Calculated properties

Compound & Space group & Method & Remark & Result \\
\hline
Y3RuSi2 & Pnma & r2SCAN meta-GGA & - & (ρλ)_max (worst transport axis) 102 ×10⁻¹⁶ Ω m² \\
ZrLi2P2 & P-3m1, trigonal & r2SCAN meta-GGA & - & principal EFG component V_zz at the Li site 0.00 ×10²¹ V/m²; principal EFG component V_zz at the Zr site -2.24 ×10²¹ V/m²; η of the EFG at Zr 0.00; Zr quadrupolar coupling constant C_Q (absolute value) 9.54 MHz; highest nuclear quadrupole resonance frequency of zirconium 2.86 MHz; principal EFG component V_zz at the P site -0.16 ×10²¹ V/m² \\
Re2Eu2O7 & Ima2, orthorhombic & r2SCAN meta-GGA & - & heat of formation -2.4 eV atom⁻¹ \\
Ra2PuO10P2 & C2/m, monoclinic & r2SCAN meta-GGA & - & size of the spin moment per plutonium atom with spin-orbit interaction included 1.56 Bohr magnetons; total spin moment (SOC included) 1.92 μB per formula unit \\
In2Sr2BaSb4 & C2/m, monoclinic & HSE06 hybrid DFT & - & computed band gap 0.0 eV \\
Rh3MgC & Pm-3m, cubic & r2SCAN meta-GGA & - & heat of formation -0.3 eV atom⁻¹ \\
UCoSe3 & Pnma, orthorhombic & r2SCAN meta-GGA & - & mean Bader basin volume V_Bader of Co 11.6 Å^3; mean Bader basin volume V_Bader of U 19.5 Å^3; mean Bader basin volume V_Bader of Se 24.5 Å^3 \\
Ca8PtAg2 & C2/m & r2SCAN meta-GGA & - & Ca 3d partial density of states at the Fermi level per eV per Ca atom 0.71; Pt 5d partial density of states at the Fermi level per eV per Pt atom 0.10; Ag 4d partial density of states at the Fermi level per eV per Ag atom 0.035 \\
Cr2CeTlO8 & C2/m, monoclinic & r²SCAN+U & - & mean atomic volume 18 Å³/atom \\
Cr2Ca3Ba3N8 & P212121, orthorhombic & r2SCAN meta-GGA & - & number of 5p electrons per barium atom in filled states 5.9; band center ε_5p − E_VBM of occupied Ba states -11.80 eV; number of 3d electrons per chromium atom in filled states 4.4; band center ε_3d − E_VBM of occupied Cr states -3.08 eV; number of 2p electrons per nitrogen atom in filled states 4.4; band center ε_2p − E_VBM of occupied N states -1.84 eV \\
ZrPd12Al3 & P4/mmm & r2SCAN meta-GGA & - & electronic density of states at the Fermi level N(E_F) 0.62 per eV per atom \\
Pu2AsI2 & P-3m1, trigonal & r²SCAN+rVV10 & - & size of the spin moment per plutonium atom with spin-orbit interaction included 4.82 Bohr magnetons; total spin moment (SOC included) 10.69 μB per formula unit \\
ZnCuRh2 & P4/mmm, tetragonal & r2SCAN meta-GGA & - & principal EFG component V_zz at the Zn site -0.04 ×10²¹ V/m² \\
double perovskite TiCoPr2O6 & - & r²SCAN+U & - & single-crystal elastic constant C46 1.5 GPa \\
AlCrGe & Fdd2, orthorhombic & r2SCAN meta-GGA & - & maximum spin moment within an atomic sphere 2.72 Bohr magnetons; mean spin-splitting energy over the uppermost 1 eV of the occupied bands 0.101 eV; avg. spin splitting (CBM to CBM + 1 eV) 0.078 eV; maximal spin polarization P of the charge current 7 %; energy of the most stable non-altermagnetic spin configuration with respect to the most stable altermagnetic one 65 meV per magnetic atom \\
BaLaAs2Se6 & P21/c & r²SCAN+rVV10 & - & band center ε_4s − E_VBM of occupied As states -10.52 eV; number of 4p electrons per arsenic atom in filled states 2.8; number of 4p electrons per selenium atom in filled states 4.6; band center ε_4p − E_VBM of occupied Se states -2.56 eV \\
Nd2CoMnO6 & P21/c & HSE06 hybrid DFT & 4f levels left out & computed band gap 2.5 eV \\
Ag4RhLa5 & P4/mmm, tetragonal & r2SCAN meta-GGA & - & mean atomic volume 27 Å³/atom \\
MnK2CsCl5 & I4/mcm, tetragonal & r²SCAN+U+rVV10 & - & principal EFG component V_zz at the Cs site -4.84 ×10²¹ V/m²; η of the EFG at Cs 0.00; Cs quadrupolar coupling constant C_Q (absolute value) 0.402 MHz; highest nuclear quadrupole resonance frequency of cesium 0.086 MHz; principal EFG component V_zz at the K site -1.48 ×10²¹ V/m²; η of the EFG at K 0.21 \\
Cd4CsP3 & P4/mmm, tetragonal & r²SCAN+rVV10 & - & single-crystal elastic constant C11 87.1 GPa; single-crystal elastic constant C12 20.4 GPa; single-crystal elastic constant C13 18.7 GPa; single-crystal elastic constant C33 48.2 GPa; single-crystal elastic constant C44 14.6 GPa; single-crystal elastic constant C66 21.9 GPa \\
SnIrRuMn & F-43m, cubic & r2SCAN meta-GGA & - & absorptive part of the interband relative permittivity at 3 eV 18; absorptive part of the interband relative permittivity at 5 eV 8.2 \\
CuTi3O & Cmcm, orthorhombic & r2SCAN meta-GGA & - & principal EFG component V_zz at the Cu site 5.01 ×10²¹ V/m²; η of the EFG at Cu 0.63; Cu quadrupolar coupling constant C_Q (absolute value) 26.6 MHz; highest nuclear quadrupole resonance frequency of copper 14.2 MHz; principal EFG component V_zz at the O site -0.88 ×10²¹ V/m²; η of the EFG at O 0.69 \\
Al3FeHf3Si2 & P-62m, hexagonal & r2SCAN meta-GGA & - & Fe–Al nearest-neighbor distance 2.49 angstrom; Al–Si nearest-neighbor distance 2.56 angstrom; Hf–Fe nearest-neighbor distance 2.63 angstrom \\
TiGaAl2 & I4/mmm & r2SCAN meta-GGA & - & volume-normalized absorption cross section of a small nanosphere in water (400–700 nm) 8.5 μm²/μm³; volume-normalized absorption cross section of a small nanosphere in water (700–1350 nm) 4.7 μm²/μm³ \\